Simulation summary

| Formula | Space group | Case | Functional | Defect's formation energy in mid-gap, under the growth that favours it [eV] |
|---|---|---|---|---|
| wurtzite AlSb | P63mc | Be on Al's site | the study of a defect (r2SCAN, against HSE06's band edges) | -0.01 |
| Ag12Ti5SnS18 | P1 | Cl on S's site | the study of a defect (r2SCAN+rVV10, against HSE06's band edges, with one trapped carrier's self-interaction removed) | -0.02 |